First-principles data

| Crystal | Symmetry | Case | Functional | Remark | Total energy with respect to the Pmn21-ordered phase [meV per atom] |
|---|---|---|---|---|---|
| ordered SnS₀.₅Se₀.₅ | Cm, monoclinic | - | PET-OMat-S (machine-learned potential) | doubtful: it includes the strain energy of another functional's geometry | -0.412 |
| ordered In₀.₅Ga₀.₅As | Fdd2, orthorhombic | - | DFT-PBEsol | - | -6.232 |
| yttrium tantalum oxide YTaO₄ | Imm2, orthorhombic | - | DFT-PBEsol | - | 0.000 |
| ordered Sn₀.₅Si₀.₅O₂ | Cmmm, orthorhombic | Pm order with 67% unlike pairs | DFT-PBE | doubtful: it includes the strain energy of another functional's geometry | -10.13 |
| ordered Ge₀.₅Si₀.₅O₂ | P2/m, monoclinic | - | SevenNet-l3i5 (machine-learned potential) | - | -12.01 |
| ordered Mg₀.₂₅Zn₀.₇₅S | Pm, monoclinic | Pm order with 33% unlike pairs | PBE+D3(BJ) | doubtful: it includes the strain energy of another functional's geometry | 2.278 |
| ordered Mg₀.₅Zn₀.₅O | Cm, monoclinic | Cm order with 54% unlike pairs | DFT-PBE | - | -0.474 |
| ordered WS₀.₅Se₁.₅ | P2₁/m, monoclinic | - | r2SCAN+D3(BJ) | - | -0.217 |
| zinc tungsten nitride Zn₃WN₄ | Pmc2₁, orthorhombic | - | DFT-PBE | doubtful: it includes the strain energy of another functional's geometry | 141.7 |